DFT results

crystal & symmetry & case & functional & remark & result \\
\hline
ordered Sn$_{0.4}$Ge$_{0.6}$Te & Cm, #8 & (001) biaxial strain, ε$_∥$ = +2.4%, ε$_⊥$ = 0 & DFT-PBE & - & mean distance to the nearest neighbour 2.943 Å; shortest distance from Ge to its first shell of neighbours 2.881 Å; longest distance from Ge to its first shell of neighbours 3.491 Å \\
Cd2Hg2SeTe3 & Cm & +1.12% shear strain between [100] and [010] & DFT-PBE & - & mean distance to the nearest neighbour 2.791 Å; shortest distance from Hg to its first shell of neighbours 2.769 Å; longest distance from Hg to its first shell of neighbours 2.862 Å \\
ordered V$_3$Ge$_{0.5}$Si$_{0.5}$ & Pm$\bar{3}$, #200 & [001] axis strained by +1%, remaining dimensions unchanged & DFT-PBE & - & mean distance to the nearest neighbour 2.396 Å; shortest distance from V to its first shell of neighbours 2.287 Å; longest distance from V to its first shell of neighbours 2.925 Å \\
TiO2 & P3221 & on the lattice of GeO2 & DFT-PBEsol & - & mean distance to the nearest neighbour 1.804 Å; mean distance from the Ti site to its 4 nearest neighbours 1.807 Å \\
VTa2C3 & P-3m1 & on the lattice of HfTa2C3 & DFT-r2SCAN & - & mean distance to the nearest neighbour 2.248 Å; mean distance from the V site to its 6 nearest neighbours 2.228 Å \\
orthorhombic GeTe & - & - & rev-vdW-DF2 & doubtful & mean distance to the nearest neighbour 2.872 Å; mean distance from the Te site to its 3 nearest neighbours 2.883 Å \\
Br$_2$Cs$_3$I$_3$Rb$_2$ & I4/mmm, #139 & [001] axis strained by +2.4%, remaining dimensions unchanged & DFT-PBEsol & - & mean distance to the nearest neighbour 3.640 Å; shortest distance from Rb to its first shell of neighbours 3.596 Å; longest distance from Rb to its first shell of neighbours 3.901 Å \\
Ga3PAsSb & P3m1 & on the lattice of In3PAsSb & DFT-PBE & - & mean distance to the nearest neighbour 2.635 Å; mean distance from the Ga site to its 4 nearest neighbours 2.715 Å \\
Cs2CdPbBr6 & Fm-3m & +2% biaxial strain in the (001) plane, other dimensions held & DFT-PBEsol & - & mean distance to the nearest neighbour 3.039 Å; shortest distance from Br to its first shell of neighbours 2.723 Å; longest distance from Br to its first shell of neighbours 2.987 Å \\
B$_4$GaP$_5$ & Cm, #8 & +2.4% [001]/[010] shear strain & DFT-PBE & - & mean distance to the nearest neighbour 2.008 Å; shortest distance from B to its first shell of neighbours 1.961 Å; longest distance from B to its first shell of neighbours 2.029 Å \\
NbWS2Te2 & - & sheet, +1% biaxial strain in its plane & DFT-r2SCAN & - & mean distance to the nearest neighbour 2.536 Å; height between the outermost atoms 3.326 Å; shortest distance from Nb to its first shell of neighbours 2.449 Å; longest distance from Nb to its first shell of neighbours 2.810 Å \\
W2HfSnSe8 & C2/m & on the lattice of W2HfSnS8 & DFT-PBEsol & - & mean distance to the nearest neighbour 2.541 Å; mean distance from the Se site to its 3 nearest neighbours 2.582 Å \\